First-principles data

We ran PBE on pseudobrookite-type magnesium dititanate (+1% biaxial strain parallel to (001)) and found that its longest O bond length in the first coordination shell is 2.082 angstrom and its lattice strain perpendicular to the (001) planes is -0.747 %.

When Ga<sub>2</sub>SiO<sub>5</sub> (Pnnm) is calculated with PBE, the longest O bond length in the first coordination shell is 1.910 angstrom.

When TaVO<sub>5</sub> (P2<sub>1</sub>/m) (+3.6% biaxial strain parallel to (001)) is calculated with PBE+D3(BJ), the longest O bond length in the first coordination shell is 2.039 angstrom and the lattice strain perpendicular to the (001) planes is -3.000 %.

When AlOCl (aluminum oxychloride) (Pmmn) (+2% [100] uniaxial strain) is calculated with PBE+D3(BJ), the longest O bond length in the first coordination shell is 2.019 angstrom and the avg. transverse strain ε<sub>T</sub> is -0.486 %.